Calculated properties

We ran r²SCAN, at 0 K, by one route on PrBi₂AuO₄ [P4/mmm, #123] and found that its spontaneous polarization P_s is 0.0 μC cm⁻².

When bismuth nickel manganese oxide (Bi₂NiMnO₆) [R3, #146] is calculated with r²SCAN+U, at 0 K, by one route, the spontaneous polarization P_s is 78.9 μC cm⁻².